compound & symmetry & functional & volume [Å3/atom] \\
\hline
Sn$_3$Mg & I4/mmm & r2SCAN meta-GGA & 26 \\
AuLaBaO$_3$ & Cmcm & r2SCAN meta-GGA & 20 \\
Ba4SnSb4 & P42/nmc & r2SCAN+rVV10 & 41 \\
Al$_2$Ni$_4$La$_2$Ca & C2/m & r2SCAN meta-GGA & 20 \\